DFT results

When BaMg2Bi2 (P-3m1) is calculated with PET-OMat-S (machine-learned potential), the min. optical phonon freq. at Γ (imag. as negative) is 47.33 cm^-1. When Y2InN3 (P-3m1) is calculated with PW91, the min. optical phonon freq. at Γ (imag. as negative) is 88.83 cm^-1. We ran PBEsol on lithium calcium germanate (I-42m) and found that its min. optical phonon freq. at Γ (imag. as negative) is 182.7 cm^-1 and its average electronic part of the relative permittivity is 3.377. We ran SevenNet-l3i5 (machine-learned potential) on Cd2GaNbO6 (P4/mmm) and found that its min. optical phonon freq. at Γ (imag. as negative) is -148.6 cm^-1. When Mn2FePtCu4 (Pmm2) is calculated with MACE-MPA-0 (machine-learned potential), the min. optical phonon freq. at Γ (imag. as negative) is 101.9 cm^-1. When ordered Sc0.5Al0.5N (R-3m) is calculated with PBEsol, the min. optical phonon freq. at Γ (imag. as negative) is 217.3 cm^-1 and the average electronic part of the relative permittivity is 8.108. We ran PBE+D3(BJ) on CuSbPCl (P3m1) and found that its min. optical phonon freq. at Γ (imag. as negative) is 40.26 cm^-1. When tin dioxide (P6222) is calculated with PBE, the min. optical phonon freq. at Γ (imag. as negative) is -90.25 cm^-1 and the average electronic part of the relative permittivity is 3.117. Experimentally, SnO2 (rutile, P42/mnm) has an electronic permittivity of 4. When cobalt(II) oxide (P42/mmc) is calculated with PBEsol, the min. optical phonon freq. at Γ (imag. as negative) is 198.8 cm^-1. When TaMo (Cmmm) ((100) plane strained biaxially by +2.25%, remaining dimensions unchanged) is calculated with PET-OMat-S (machine-learned potential), the min. optical phonon freq. at Γ (imag. as negative) is 150.1 cm^-1. When ZrCo6Si6 (P6/mmm) is calculated with GFN1-xTB (tight binding), the min. optical phonon freq. at Γ (imag. as negative) is -62.04 cm^-1. When ordered ZnS0.5Se0.5 (P3m1) (ε_biax = -1.5% in the (0001) plane) is calculated with LDA, the min. optical phonon freq. at Γ (imag. as negative) is 58.03 cm^-1, the average electronic part of the relative permittivity is 6.665 and the long-wavelength index of refraction (isotropic average) is 2.582. When InBAsBi (R3m) is calculated with PBE+D3(BJ), the min. optical phonon freq. at Γ (imag. as negative) is 47.22 cm^-1. We ran MACE-MPA-0+D3(BJ) (machine-learned potential) on ordered ZnS0.25Se0.75 (R3m) and found that its min. optical phonon freq. at Γ (imag. as negative) is 42.12 cm^-1. When ordered Cd0.5Zn0.5S0.5Se0.5 (P3m1) ((0001) plane strained biaxially by -2.25%, remaining dimensions unchanged) is calculated with PET-OMat-S (machine-learned potential), the min. optical phonon freq. at Γ (imag. as negative) is 42.90 cm^-1. When WRu2 (P-3m1) (cell parameters taken from WMo2) is calculated with PET-OMat-S (machine-learned potential), the min. optical phonon freq. at Γ (imag. as negative) is -90.58 cm^-1. When InCuSnBi (P3m1) is calculated with MACE-MPA-0 (machine-learned potential), the min. optical phonon freq. at Γ (imag. as negative) is 63.83 cm^-1. We ran MACE-MPA-0+D3(BJ) (machine-learned potential) on Ce3HfO8 (C2/m) and found that its min. optical phonon freq. at Γ (imag. as negative) is 48.81 cm^-1. When alpha-germanium telluride (ε_biax = +1.5% in the (0001) plane) is calculated with WC, the min. optical phonon freq. at Γ (imag. as negative) is 63.84 cm^-1. When ordered Sn0.2Ge0.6Si0.2 (R3m) is calculated with PET-MAD-S 1.6 (machine-learned potential), the min. optical phonon freq. at Γ (imag. as negative) is 36.13 cm^-1. We ran r²SCAN on YLuAl2O6 (I-42m) (at 5 GPa) and found that its min. optical phonon freq. at Γ (imag. as negative) is -186.4 cm^-1. When NiAl2 (P-3m1) is calculated with PET-MAD-S 1.6 (machine-learned potential), the min. optical phonon freq. at Γ (imag. as negative) is 189.1 cm^-1. When ordered Al0.5Ga0.5As (P-4m2) (ε_biax = -0.8% in the (001) plane) is calculated with PBEsol, the min. optical phonon freq. at Γ (imag. as negative) is 56.96 cm^-1. When ordered Sc0.5In0.5N (P4/mmm) (ε_[110] = -2%, uniaxial) is calculated with SevenNet-l3i5+D3(BJ) (machine-learned potential), the min. optical phonon freq. at Γ (imag. as negative) is 146.1 cm^-1.